{"formula": "TiReCo2", "sg": "Fm-3m", "xc": "r2SCAN meta-GGA", "mean atomic volume [Å³ per atom]": 13}
{"formula": "Na₅SbSe₈W", "sg": "No. 5", "xc": "r2SCAN+rVV10", "mean atomic volume [Å³ per atom]": 27}
{"formula": "F₄Li₂Mg", "sg": "No. 91", "xc": "r2SCAN meta-GGA", "mean atomic volume [Å³ per atom]": 10}
{"formula": "RuPd", "sg": "P4/nmm", "xc": "r2SCAN meta-GGA", "mean atomic volume [Å³ per atom]": 14}